Simulation summary

ScIrF₆ (Fm3̄m) by hybrid DFT (HSE06) -> computed Eg 4.13 eV
SrPd₂Ge₂ (I4/mmm) by DFT (r2SCAN) -> computed Eg 0.00 eV [lab value: band gap = 0 eV (ThCr2Si2 type, a metal, no gap)]
Bi₄MgTe₇ (P3̄m1) by hybrid DFT (HSE06) -> computed Eg 0.98 eV
Na₂CoH₅ (P4/mmm) by DD-r2SCANH -> computed Eg 4.40 eV